Crystal; Space group; Case; Theory; Remark; Result
BaAg2SiSe2Te2; C2; (100) surface, 11.0 Å film; GGA-PBEsol; doubtful: the cells may differ in a second way, such as a distortion that only some of them made, so their differences needn't come from the stated change; electron affinity 3.9 eV
monoclinic La3Co2Ni4 (010) surface; C2/m, #12; t_film = 5.9 Å; GGA-PBEsol; doubtful: the cell isn't fully relaxed; magnetic moment 0.3 μB per atom
tetragonal ScZr2InN; P4/mmm, #123; -; HSE; -; density of states within about 0.4 eV of the Fermi level 0.514 states/eV per atom
rhombohedral Rb2ScInBr6; R-3, #148; neutral interstitial indium (In_i), 30-atom simulation cell, with respect to the elemental phases; HSE; -; formation energy 1.9 eV
Y2MnAsO8; I-4m2; (100) surface, 7.1 Å film; HISS; -; largest spin moment on one atom 1.654 μB
tetragonal FePt3; P4/mmm, #123; iron-site gold (Au_Fe), 1/8 substitution; GGA-PBEsol; -; "density of states within about 0.4 eV of the Fermi level 0.941 states/eV per atom; spin polarisation near the Fermi level -3.32 %; net spin moment of the cell 4.624 μB; largest spin moment on one atom 3.299 μB"
rhombohedral Ti3Nb3Pt2; R32, #155; -; DFT-LDA; doubtful: it includes the strain energy of another functional's geometry; formation energy -0.6 eV per atom
tetragonal K2RuCl4Br2; I4/mmm, #139; -; GGA-PBEsol; -; "density of states within about 0.2 eV of the Fermi level 0.577 states/eV per atom; spin polarisation near the Fermi level -99.49 %; largest spin moment on one atom 1.297 μB"